{"compound": "gaseous Zn(vinyl)2⁺", "system": "doublet, cation of: divinylzinc", "method": "ωB97X-D3(BJ)", "minimum center–ligand bond length r(Zn–C) [Å]": 1.906, "maximum centre-to-ligand Zn–C distance [Å]": 2.064, "θ(C–Zn–C) [degrees]": 177}
{"compound": "gaseous ZnMe2(CO)", "method": "PBE0-D3(BJ)", "shortest Zn-C bond in the coordination sphere of the central atom [Å]": 1.929, "largest Zn-C separation between central Zn and a ligand C [Å]": 3.172, "intrinsic atomic orbital (IAO) charge of the central Zn atom [e]": 1.18, "Bader charge of the central Zn atom [e]": 0.83}
{"compound": "gaseous ZnMe(vinyl)", "method": "PBE0-D3(BJ)", "shortest Zn-C bond in the coordination sphere of the central atom [Å]": 1.915, "largest Zn-C separation between central Zn and a ligand C [Å]": 1.922, "intrinsic atomic orbital (IAO) charge of the central Zn atom [e]": 1.19, "Bader charge of the central Zn atom [e]": 0.84}
{"compound": "gaseous ZnMe(iBu)⁺", "system": "doublet, cation of: isobutyl(methyl)zinc", "method": "ωB97X-D3(BJ)", "minimum center–ligand bond length r(Zn–C) [Å]": 1.956, "maximum centre-to-ligand Zn–C distance [Å]": 2.142, "θ(C–Zn–C) [degrees]": 178}
{"compound": "gaseous ZnMe2(PH3)⁺", "system": "doublet, cation of: dimethyl(phosphine)zinc", "method": "ωB97X-D3(BJ)", "minimum center–ligand bond length r(Zn–C) [Å]": 1.957, "maximum centre-to-ligand Zn–C distance [Å]": 2.230, "distance between the zinc and phosphorus atoms [Å]": 2.408, "θ(C–Zn–C) [degrees]": 103, "smallest C–Zn–P bond angle [degrees]": 107, "maximum C–Zn–P valence angle [degrees]": 150}